DFT results

When Si substituting for P in Ba2AuP (R3m) (1 in 7) is calculated with vdW-DF-cx, the cell spin magnetic moment is 0.999 μ_B and the maximum site-projected spin moment is 0.092 μ_B.

We ran r²SCAN on Bi substituting for Si in CaZrSi2O7 (C2) (1 in 6) and found that its cell spin magnetic moment is 1 μ_B and its maximum site-projected spin moment is 0.285 μ_B.

When a neutral Sr vacancy defect (Vac_Sr) (site 1 of 3) in RuTiSr3O7 (I4mm, No. 107) (48-atom simulation cell) is calculated with HSEsol, the cell spin magnetic moment is 10 μ_B and the maximum site-projected spin moment is 1.616 μ_B.

When a neutral P vacancy defect (Vac_P) (next to 1 Al, 1 Ga and 2 In) in Al2Ga2InP5 (Cm, No. 8) (30-atom simulation cell) is calculated with r2SCAN+D4, the cell spin magnetic moment is 1 μ_B and the maximum site-projected spin moment is 0.174 μ_B.

When an I substitutional on S (I_S) in orthorhombic silicon disulfide (Ibam, No. 72) (1 of 24 replaced) is calculated with r2SCAN+D3(BJ), the cell spin magnetic moment is 1 μ_B and the maximum site-projected spin moment is 0.149 μ_B.

We ran HSE12 on a neutral Ge-on-Mo antisite (Ge_Mo) in MoGeO4 (I41md, No. 109) (24-atom simulation cell) and found that its cell spin magnetic moment is 6 μ_B and its maximum site-projected spin moment is 1.313 μ_B.

We ran r²SCAN on a W substitutional on Mo (W_Mo) (site 1 of 2) in α-nickel molybdate (x_W = 12.5%) and found that its cell spin magnetic moment is 16 μ_B and its maximum site-projected spin moment is 1.662 μ_B.

We ran rVV10 on a Cu substitutional on Sn (Cu_Sn) in tin monoxide (Pca21, No. 29) (1 of 16 replaced) and found that its cell spin magnetic moment is 0.926 μ_B and its maximum site-projected spin moment is 0.444 μ_B.

We ran GGA-PBEsol on a vanadium substitutional on Ti (site 1 of 3) in Pt5Ti5Ge2Si3 (Imm2, No. 44) (1 of 10 replaced) and found that its cell spin magnetic moment is 1 μ_B and its maximum site-projected spin moment is 0.874 μ_B.

We ran LMBJ on a Hf substitutional on Mg (Hf_Mg) in akimotoite (magnesium metasilicate) (R-3, No. 148) (1 of 14 replaced) and found that its cell spin magnetic moment is 2 μ_B.

When a Ge substitutional on P (Ge_P) in AgSrP (P63/mmc, No. 194) (1 of 8 replaced) is calculated with TASK (remark: doubtful: the moment doesn't fit the electron count, so bands are partly filled on this k-mesh), the cell spin magnetic moment is 0.550 μ_B and the maximum site-projected spin moment is 0.107 μ_B.

When a neutral F vacancy defect (Vac_F) in Cu2SrBaS2F2 (P4mm, No. 99) (32-atom simulation cell) is calculated with r²SCAN (remark: doubtful), the cell spin magnetic moment is 0.996 μ_B.

We ran HSE on a Te substitutional on N (Te_N) in Al6C3N2 (R-3m, No. 166) (1 of 8 replaced) (remark: doubtful) and found that its cell spin magnetic moment is 0.500 μ_B and its maximum site-projected spin moment is 0.016 μ_B.

When a Hg substitutional on Li (Hg_Li) in LiNbO3-type ULiO3 (1 of 8 replaced) is calculated with GGA-PBEsol, the cell spin magnetic moment is 7 μ_B and the maximum site-projected spin moment is 0.803 μ_B.

We ran r2SCAN+rVV10 on a Hg substitutional on Zn (Hg_Zn) (8-fold site) in Zn4CoSc5 (P4/mmm, No. 123) (1 of 16 replaced) (remark: doubtful) and found that its cell spin magnetic moment is 2.098 μ_B.

We ran r²SCAN on a vanadium substitutional on Mo (site 1 of 2) in Mo2ZnMgO8 (P2, No. 3) (1 of 4 replaced) and found that its cell spin magnetic moment is 1 μ_B and its maximum site-projected spin moment is 0.241 μ_B.

We ran vdW-DF-cx on Mo substituting for Nb in Mg3Nb6O11 (P-3m1) (1 in 12) (remark: doubtful) and found that its cell spin magnetic moment is 0.123 μ_B and its maximum site-projected spin moment is 0.090 μ_B.

When a Nb substitutional on Si (Nb_Si) in copper metasilicate (Pmma, No. 51) (1 of 8 replaced) is calculated with LC-ωPBE (remark: not the ground state), the cell spin magnetic moment is 7 μ_B and the maximum site-projected spin moment is 0.736 μ_B.

When an As substitutional on O (As_O) (site 1 of 4) in ZnAg2SiO4 (Pc, No. 7) (1 of 16 replaced) is calculated with GGA-PBEsol (remark: doubtful: the moment doesn't fit the electron count, so bands are partly filled on this k-mesh), the cell spin magnetic moment is 0.591 μ_B and the maximum site-projected spin moment is 0.091 μ_B.

We ran GGA-PBEsol on a Mn substitutional on Mo (Mn_Mo) in 2H-molybdenum ditelluride (P63/mmc, No. 194) (1 of 8 replaced) and found that its cell spin magnetic moment is 1 μ_B and its maximum site-projected spin moment is 2.663 μ_B.

We ran TASK on a neutral Ga-on-As antisite (site 6 of 6) in GaAl6As6Sb (R3m) (42-atom cell) (remark: doubtful: the moment doesn't fit the electron count, so bands are partly filled on this k-mesh) and found that its cell spin magnetic moment is 1.119 μ_B and its maximum site-projected spin moment is 0.167 μ_B.

When a Rb substitutional on Ba (Rb_Ba) (5-fold site) in tribarium tungstate (C2/m, No. 12) (1 of 12 replaced) is calculated with GGA-PBEsol (remark: doubtful: the moment doesn't fit the electron count, so bands are partly filled on this k-mesh), the cell spin magnetic moment is 0.555 μ_B and the maximum site-projected spin moment is 0.061 μ_B.

When a P substitutional on O (P_O) (3-fold site) in BiMg2AsO6 (Cmcm, No. 63) (x_P = 4.17%) is calculated with LDA, the cell spin magnetic moment is 1 μ_B and the maximum site-projected spin moment is 0.721 μ_B.

We ran HSE03 on a Pd substitutional on Ru (Pd_Ru) in Cu2CoRu (P4/mmm, No. 123) (1 of 9 replaced) (remark: doubtful) and found that its cell spin magnetic moment is 30 μ_B.

We ran DD-r2SCANH on Mn substituting for Al in 2H-CuAlO2 (P63/mmc) (1 in 8) and found that its cell spin magnetic moment is 4 μ_B and its maximum site-projected spin moment is 3.817 μ_B.

We ran r²SCAN on a neutral O vacancy defect (Vac_O) (site 4 of 4) in SnFe2Ba3O9 (P4/mmm, No. 123) (30-atom simulation cell) and found that its cell spin magnetic moment is 17.98 μ_B and its maximum site-projected spin moment is 3.856 μ_B.

When a Ge substitutional on P (Ge_P) in aluminum phosphate (Cmcm, No. 63) (1 of 8 replaced) is calculated with GGA-PBEsol, the cell spin magnetic moment is 1 μ_B and the maximum site-projected spin moment is 0.245 μ_B.

When a Ga substitutional on Zn (Ga_Zn) in zinc bromide (P42/nmc, No. 137) (1 of 8 replaced) is calculated with LDA (remark: doubtful), the cell spin magnetic moment is 0.002 μ_B and the maximum site-projected spin moment is 0.000 μ_B.

We ran r²SCAN on a neutral In vacancy defect (Vac_In) in InAgSeO5 (C2/c, No. 15) (32-atom simulation cell) and found that its cell spin magnetic moment is 3.001 μ_B and its maximum site-projected spin moment is 0.510 μ_B.

We ran r²SCAN on a P substitutional on O (P_O) in 2H-CuScO2 (P63/mmc, No. 194) (1 of 16 replaced) and found that its cell spin magnetic moment is 1 μ_B and its maximum site-projected spin moment is 0.216 μ_B.

When W substituting for Sn in kesterite Cu2ZnSnSe4 (I-4) (1 in 5) is calculated with r²SCAN, the cell spin magnetic moment is 2 μ_B and the maximum site-projected spin moment is 1.248 μ_B.

When a neutral N vacancy (site 1 of 5) in Ga2Al3N5 (R3m) (40-atom cell) is calculated with optB88-vdW (remark: doubtful), the cell spin magnetic moment is 0.120 μ_B and the maximum site-projected spin moment is 0.016 μ_B.